Computed values

Calculations on an O atom (bonded to 2 Ga and 1 Zn; 2.82 Å from the defect) at an O vacancy holding two H (charge 0; as two H on metals; the missing O was bonded to 1 In, 1 Ga and 1 Zn; nearest metals Zn at 1.8 Å, Ga at 2.1 Å, In at 2.6 Å, Ga at 3.1 Å and Ga at 3.2 Å) in In-Ga-Zn oxide (amorphous, 1:2:1 metal atomic ratio) with LAK on r2SCAN geometries (remark: such values missed their lab check; a learned potential made the glass) yield a ¹⁷O QCC (C_Q) of 4.70 MHz.
Calculations on an O atom (bonded to 2 In and 2 Zn; 2.53 Å from the defect) at an O vacancy holding one H (charge +1; as H on metal; the missing O was bonded to 4 In and 1 Zn; nearest metals Zn at 2.1 Å, In at 2.3 Å, In at 2.3 Å, In at 2.5 Å and In at 2.7 Å) in amorphous In-Zn oxide (In:Zn = 2:1) with LAK on r2SCAN geometries (remark: such values missed their lab check; a learned potential made the glass; the sign means little, as η is near 1) yield a ¹⁷O QCC (C_Q) of -3.14 MHz.
Calculations on an O atom (bonded to 2 Ga and 2 Zn; 3.10 Å from the defect) at interstitial H (charge -1; as H on metal; nearest metals Zn at 1.6 Å, Zn at 2.0 Å, Zn at 2.4 Å, Ga at 2.5 Å and Ga at 2.9 Å) in Ga-Zn-O in the amorphous phase (Ga:Zn at. ratio 1:2) with HSE06 on r2SCAN geometries (remark: such values missed their lab check; a learned potential made the glass; usually not the lowest form at this charge; includes a lasting rearrangement of the glass) yield a ¹⁷O QCC (C_Q) of -3.21 MHz.
Calculations on an O atom (bonded to 1 In and 3 Ga; to 1 In and 2 Ga without the defect; 2.77 Å from the defect) at interstitial H (charge -1; as a hydroxyl; nearest metals Ga at 2.4 Å, Ga at 2.6 Å, In at 2.6 Å, Ga at 2.7 Å and In at 3.0 Å) in amorphous In-Ga oxide (In:Ga = 1:2) with HSE06 on r2SCAN geometries (remark: such values missed their lab check; a learned potential made the glass; metals trap two of the electrons, and in HSE06 such forms are almost never as stable as charge +1) yield a ¹⁷O QCC (C_Q) of -4.24 MHz.
With HSE06 on r2SCAN geometries, we obtain for an O atom (bonded to 3 In and 1 Zn; 3.00 Å from the defect) (the lower in coupling of 2 such) at an O vacancy (charge +2; the missing O was bonded to 1 In and 2 Zn; nearest metals In at 2.2 Å, Zn at 2.3 Å, Zn at 2.5 Å, In at 3.2 Å and In at 3.7 Å) in In-Zn-O in the amorphous phase (In:Zn at. ratio 5:1) (remark: such values missed their lab check; a learned potential made the glass) a ¹⁷O QCC (C_Q) of 1.90 MHz.
Calculations on an O atom (bonded to 1 In and 3 Zn; 2.96 Å from the defect) at an O vacancy holding one H (charge +1; as H on metal; the missing O was bonded to 2 In and 1 Zn; nearest metals Zn at 1.8 Å, In at 2.0 Å, In at 2.3 Å, In at 3.2 Å and Zn at 3.5 Å) in In-Zn-O in the amorphous phase (In:Zn at. ratio 1:2) with LAK on r2SCAN geometries (remark: such values missed their lab check; a learned potential made the glass) yield a ¹⁷O QCC (C_Q) of 2.72 MHz.
With HSE06 on r2SCAN geometries, we obtain for an O atom (bonded to 2 Ga and 1 Zn; to 2 Ga and 2 Zn without the defect; 3.24 Å from the defect) at an O vacancy (charge 0; the missing O was bonded to 1 Ga and 3 Zn; nearest metals Zn at 1.7 Å, Zn at 1.7 Å, Zn at 1.9 Å, Ga at 2.1 Å and Ga at 3.3 Å) in In-Ga-Zn oxide (amorphous, 1:3:6 metal atomic ratio) (remark: such values missed their lab check; a learned potential made the glass) a ¹⁷O QCC (C_Q) of 4.13 MHz.
Calculations on an O atom (bonded to 3 Ga; 2.48 Å from the defect) at an O vacancy holding two H (charge 0; as two H on metals; the missing O was bonded to 1 In and 2 Ga; nearest metals Ga at 1.6 Å, Ga at 2.1 Å, In at 2.4 Å, Ga at 3.2 Å and Ga at 3.6 Å) in In-Ga-O in the amorphous phase (In:Ga at. ratio 1:5) with HSE06 on r2SCAN geometries (remark: such values missed their lab check; a learned potential made the glass) yield a ¹⁷O QCC (C_Q) of 5.63 MHz.
Calculations on an O atom (bonded to 3 In and 1 Ga; 3.20 Å from the defect) at an O vacancy (charge 0; the missing O was bonded to 2 In and 1 Ga; nearest metals In at 1.9 Å, In at 2.1 Å, Ga at 2.2 Å, In at 3.6 Å and In at 3.6 Å) in In-Ga-O in the amorphous phase (In:Ga at. ratio 2:1) with r2SCAN meta-GGA (remark: such values missed their lab check; a learned potential made the glass; it may ionize in a larger cell) yield a ¹⁷O QCC (C_Q) of 2.07 MHz and an EFG asymmetry parameter η of 0.43.
With LAK on r2SCAN geometries, we obtain for an O atom (bonded to 3 In and 1 Ga; 3.53 Å from the defect) at interstitial H (charge -1; as H on metal; nearest metals In at 1.8 Å, Ga at 2.3 Å, In at 2.9 Å, In at 2.9 Å and In at 3.7 Å) in In-Ga-Zn oxide (amorphous, 10:1:1 metal atomic ratio) (remark: such values missed their lab check; a learned potential made the glass; usually not the lowest form at this charge) a ¹⁷O QCC (C_Q) of -1.54 MHz.
With r2SCAN with semicore states, we obtain for an O atom (bonded to 2 In and 2 Zn at 1.97 to 2.25 Å) in In-Zn-O in the amorphous phase (In:Zn at. ratio 1:1) (no defects, quench #6) (remark: such values missed their lab check; a learned potential made the glass) a ¹⁷O QCC (C_Q) of -1.48 MHz.
With LAK on r2SCAN geometries, we obtain for an O atom (bonded to 4 Zn at 1.91 to 2.03 Å) in In-Zn-O in the amorphous phase (In:Zn at. ratio 1:5) (no defects, quench #6) (remark: such values missed their lab check; a learned potential made the glass) a ¹⁷O QCC (C_Q) of 2.08 MHz.